Calculations on Zn3Sb2O6 (P2_1/c) with DFT (PBEsol) yield a density of 5.151 g cm⁻³, a mean NN distance of 1.943 Å, a lattice parameter a of 8.284 Å, a b of 5.338 Å, a c-axis length of 15.78 Å and an interaxial angle β in the conventional cell of 98.10 deg.

Calculations on Sr4Mg2BiP3 (Cm) with r2SCAN meta-GGA yield a density of 3.994 g cm⁻³, a mean NN distance of 2.819 Å, a lattice parameter a of 16.68 Å, a b of 4.436 Å, a c-axis length of 7.880 Å and an interaxial angle β in the conventional cell of 91.41 deg.

With HSE06 hybrid DFT, we obtain for Cd4Te2SSe (Cm) a density of 5.445 g cm⁻³, a mean NN distance of 2.660 Å, a lattice parameter a of 16.44 Å, a b of 4.454 Å, a c-axis length of 7.691 Å and an interaxial angle β in the conventional cell of 117.9 deg.

Calculations on BaMgSe2O8 (R-3) with r2SCAN meta-GGA yield a density of 4.504 g cm⁻³, a mean NN distance of 1.796 Å, a lattice parameter a of 5.044 Å, a c-axis length of 22.47 Å and an average nearest-neighbor distance around Se (CN = 4) of 1.654 Å.

Calculations on Sc4Y4As4BiSb3 (R3m) with r2SCAN meta-GGA yield a density of 5.810 g cm⁻³, a mean NN distance of 2.860 Å, a lattice parameter a of 8.257 Å, a c-axis length of 20.47 Å, an average nearest-neighbor distance around Sb (CN = 6) of 3.008 Å and an average nearest-neighbor distance around Bi (CN = 6) of 3.029 Å.

Calculations on Ag2SiTe3 (Cmc2_1) with HSE06 hybrid DFT yield a density of 5.669 g cm⁻³, a mean NN distance of 2.592 Å, a lattice parameter a of 13.23 Å, a b of 7.713 Å, a c-axis length of 7.195 Å and an average nearest-neighbor distance around Si (CN = 4) of 2.539 Å.

With r2SCAN meta-GGA, we obtain for the Lu-Pd-Au compound LuPd2Au2 (C2/m) a density of 14.79 g cm⁻³, a mean NN distance of 2.851 Å, a lattice parameter a of 9.066 Å, a b of 4.139 Å, a c-axis length of 6.423 Å and an interaxial angle β in the conventional cell of 133.3 deg.

Calculations on Ba5As2P (Ama2) with r2SCAN meta-GGA yield a density of 4.836 g cm⁻³, a mean NN distance of 3.298 Å, a lattice parameter a of 7.734 Å, a b of 9.421 Å, a c-axis length of 16.35 Å and an average nearest-neighbor distance around As (CN = 7) of 3.405 Å.

With HSE06 hybrid DFT, we obtain for Rb2PdBr3I (Amm2) a density of 3.742 g cm⁻³, a mean NN distance of 2.798 Å, a lattice parameter a of 4.689 Å, a b of 11.40 Å, a c-axis length of 10.69 Å and an average nearest-neighbor distance for bromine atoms of 2.464 Å.

Calculations on Sc3Mn2IrSn2Ge (Pm) with r2SCAN meta-GGA yield a density of 7.202 g cm⁻³, a mean NN distance of 2.700 Å, a lattice parameter a of 6.664 Å, a b of 4.247 Å, a c-axis length of 6.903 Å and an interaxial angle β in the conventional cell of 118.2 deg.

Calculations on Ba2Sr2N2FBr (P2/m) with HSE06 hybrid DFT yield a density of 4.975 g cm⁻³, a mean NN distance of 2.773 Å, a lattice parameter a of 6.868 Å, a b of 3.960 Å, a c-axis length of 14.34 Å and an interaxial angle β in the conventional cell of 99.28 deg.

Calculations on Cu4P4As3N5 (P1) with r2SCAN meta-GGA yield a density of 5.107 g cm⁻³, a mean NN distance of 1.857 Å, a lattice parameter a of 5.248 Å, a b of 5.796 Å, a c-axis length of 7.337 Å and an average nearest-neighbor distance around N (CN = 2) of 1.653 Å.